Compound	Space group	Case	Functional	Remark	Result
ZrNb3C4	Pm-3m	-	optB88-vdW	-	formation energy per atom -0.73 eV/atom
calcium peroxide (CaO2)	No. 15	-	AFQMC	-	atomization energy per atom 4.583 eV/atom
AsH4P3Ra4	No. 160	-	PBEsol+SOC	doubtful: it includes the strain energy of another functional's geometry	alloy formation enthalpy from the R3m parent compounds RaAsH and RaPH 1.964 meV/atom
BaCa2MgO	P4/mmm	-	GGA-PBEsol	-	bulk elastic modulus 37 GPa
PdTiZr	No. 129	(001) biaxial strain, ε = +0.8%	EAM (force field)	doubtful: it relaxed to a cell whose proportions differ from the given one's by over 8%	strain energy per atom 0.260 meV/atom; average in-plane stress (σ_xx + σ_yy)/2 (tensile > 0) 0.308 GPa
InGa2P2Sb	Cm	-	GGA-PBEsol	-	effective mass of electrons 0.05 m_e
Ag2MgSiTe4	No. 121	-	r²SCAN	-	atomic volume 31.3 Å³ per atom
SiGe4C	P3m1	at 4.5 GPa	GGA-PBEsol	-	lowest optical phonon frequency at Γ (imaginary shown as negative) 57.03 1/cm
Al2As3In2Sb	No. 160	ε_[1-100] = +1%, uniaxial	r²SCAN	-	atomic volume 27.2 Å³ per atom
AlAsS3Se	P1	-	r²SCAN	-	lowest optical phonon frequency at Γ (imaginary shown as negative) 72.86 1/cm; mean clamped-ion dielectric constant 5.368; polarization-averaged long-wavelength refractive index 2.317
Au5Ca	No. 216	in the unit cell of SrAu5	r²SCAN	-	average nearest-neighbor distance ⟨d_NN⟩ 2.947 Å; Ca-site bond length averaged over the 16 nearest neighbours 3.310 Å
HfO6ScTa	No. 102	ε = +4.5% along [100], all other strain components zero	MACE-MPA-0+D3(BJ) (machine-learned potential)	-	strain energy per atom 19.63 meV/atom; σ_uniaxial (tensile > 0) 11.22 GPa